ScSiTe3 [P-31m]
functional: r²SCAN+rVV10
max. phonon frequency: 518 cm⁻¹
phonon band center: 165 cm⁻¹
θ_D (from mean phonon frequency): 316 K
width of the largest phonon bandgap: 142 cm⁻¹
E_ZPE: 30.7 meV per atom
specific heat at constant volume at 298 K: 0.254 kJ/(kg K)

PrV2O6(IO3) [Pbcm, #57]
functional: DFT (r2SCAN)
max. phonon frequency: 1024 cm⁻¹
phonon band center: 380 cm⁻¹
θ_D (from mean phonon frequency): 730 K
width of the largest phonon bandgap: 42 cm⁻¹
E_ZPE: 70.7 meV per atom
specific heat at constant volume at 298 K: 0.469 kJ/(kg K)